Ba2TiSnO6 (P4/mmm), +2% biaxial strain in the (110) plane, other dimensions held; MACE-MPA-0 (machine-learned potential); E_strain 11.05 meV atom⁻¹; ⟨σ∥⟩ (tension positive) 6.069 GPa
LuScO3 (R3m), ε_[0001] = +3%, uniaxial; PBEsol; E_strain 5.684 meV atom⁻¹; uniaxial normal stress (compression negative) 5.021 GPa